Calculated properties

[HSE06 hybrid DFT] beta-Si3N4, B incorporated on the Si sublattice: transition level ε(0/-1) measured from the VBM = 0.81 eV, transition level ε(0/-1) measured down from the CBM = 4.97 eV